At the N12 level, AgPd2Hf(110) surface [P4/mmm] (thickness t = 9.6 Å) shows a vacuum work function of 4.05 eV.